With r2SCAN with HSE06 band edges, we obtain for V$_{O}$ in CaAs$_2$O$_6$ in P-31m (under the most favorable growth conditions for the defect) (remark: further charges may be stable) a formation energy with Fermi level in mid gap of 2.27 eV.
With r2SCAN with HSE06 band edges, we obtain for In$_{Si}$ in Fe$_3$Al$_2$Si$_3$ in P-1 (2i position, fractional coordinates 0.46, 0.59, 0.65) (remark: further charges may be stable) a unpaired electrons (charge -1) of 0.00 and a unpaired electrons (charge -2) of 1.
Calculations on the (100) BaSr$_2$Ca surface in Fm-3m (top layer a half-occupied layer of Sr, then BaCa) with DFT-r2SCAN yield a tensile surface stress averaged over directions of 0.3 N/m.
With r2SCAN+rVV10 with HSE06 band edges, we obtain for Ti on Al's site in CuAlBr4 in P-42c an emission width at 300 K (electron capture at charge +1) of 0.26 eV.
Calculations on the Ca$_{Al}$–Mg$_{Al}$ center in sapphire (alumina) with DFT-HSE06 yield a binding energy (positive if they attract) (Fermi level at mid-gap) of -0.48 eV, a binding energy (positive if they attract) (Fermi level at the conduction band's bottom) of -0.48 eV and a binding energy (positive if they attract) (between neutral defects) of 0.91 eV.
Calculations on neutral V$_{Ag}$ in AgCuIn$_2$S$_4$ in I-4 (Ag-rich conditions) with DFT-r2SCAN yield a formation energy of 0.62 eV.
With r2SCAN+rVV10 with HSE06 band edges, we obtain for I on Te's site in SrCa2Te3 in Immm (site 4j at 0.5 0 0.17, in the growth that favours it most) (remark: further charges may be stable) a formation energy with Fermi level in mid gap of -1.02 eV.
With r2SCAN+U, we obtain for the (10-12) MgZnCoF$_6$ surface in P-31c (top layer 2 F, then 2 F and ZnCo, from the bulk band edges) an ionization potential of 7.78 eV.